Within AM05, trigonal Ca<sub>3</sub>CoNb<sub>2</sub>O<sub>9</sub> [P-3m1, trigonal] (remark: doubtful: it includes the strain energy of another functional's geometry) is found to have a formation energy of -2.6 eV per atom.
Within mBEEF, tetragonal La3PbN2 [I4/mmm, no. 139] is found to have a density of states within about 0.2 eV of the Fermi level of 0.538 states/eV per atom.
monoclinic Ag<sub>8</sub>Al<sub>2</sub>P [C2/m, monoclinic] was studied in DFT-LDA, where its calculated band gap equals 0.0 eV.
corundum-type titanium(III) oxide (+1.5% uniaxial strain along [1-100]) was studied in r²SCAN, where its mean transverse strain equals -0.496 %.
MgGeN2 [R-3m] (+0.5% uniaxial strain along [1-100]) was studied in TM, where its energy relative to the unstrained cell equals 1.216 meV/atom and its uniaxial stress, positive in tension equals 1.793 GPa.
trigonal CrRhF<sub>6</sub> [P-31c, trigonal] (on the lattice of CuRhF6) was studied in GGA-PBEsol, where its net magnetic moment equals 0.4 μB per atom.
Within HSE, rhombohedral Au<sub>4</sub>In<sub>3</sub>Sn<sub>3</sub>Sb<sub>2</sub> [R3m, rhombohedral] (-0.5% biaxial strain in the (0001) plane) is found to have a calculated band gap of 0.0 eV.
Within GGA-PBEsol, orthorhombic Cd<sub>3</sub>Be<sub>2</sub>Se<sub>4</sub>Te [Imm2, orthorhombic] is found to have a mean electron effective mass of 0.12 electron masses.